Calculated properties

Task: estimate the PBEsol result for KZnAs (P63/mmc) (+1.5% uniaxial strain along [0001], other dimensions held).
Answer: strain energy per atom 0.611 meV atom⁻¹ and σ (uniaxial, tension positive) 0.610 GPa

Q: What does EAM (force field) give for hcp Ag (+1% biaxial strain in the (0001) plane)?
A: The strain energy per atom is 1.990 meV atom⁻¹ and the mean in-plane normal stress in the tension-positive convention is 1.811 GPa.